DFT results

## Na6LaSb3 (R-3m), temperature: 900, bands: hse06, doping: 19
Boltzmann transport at a constant relaxation time (r2SCAN's bands fitted to HSE06's, with spin-orbit coupling) results
Seebeck coefficient with 10¹⁹ holes per cm³ at 900 K from the bands alone: 454 μV/K
conductivity mass with 10¹⁹ holes per cm³ at 900 K: 0.83 mₑ
complexity factor with 10¹⁹ holes per cm³ at 900 K: 1.8
peak power factor with holes at 900 K for 10 fs: 30.5 μW/(cm K²)
peak power factor with holes at 900 K for 10 fs along the best axis: 40.1 μW/(cm K²)
ratio of the best axis's peak power factor with holes at 900 K to the worst axis's at that doping: 3.4